Formula; Functional; Remark; Log10 of the desorption rate constant in s⁻¹ (200 °C); Log10 of the desorption rate constant in s⁻¹ (300 °C); Log10 of the desorption rate constant in s⁻¹ (400 °C)
Al(CH₃)₂Cl/Mo(321) adsorption system; detailed balance with unit sticking on RPBE//rev-vdW-DF2; "the same calculation in rev-vdW-DF2 missed its lab check on binding energies; some starts fell apart, so it may be short-lived"; 4.2; 6.7; 8.4